Simulation summary

crystal  functional  remark  result  expt.
GaN(10−10) (wurtzite type)/TiN(001) interface  r2SCAN+rVV10 with HSE06 band edges  -  Schottky barrier Φ_n 0.86 eV  TiN on GaN: Schottky barrier for electrons = 0.46 eV (single crystal, (0001) face, 273 K, n-type, sputtered contact film also contains alpha-Ti, current-voltage)
a-ZrO2/crystalline W3HfN4 interface  r2SCAN  a learned potential made the glass; this method failed its lab check  effective work function 4.220 eV  -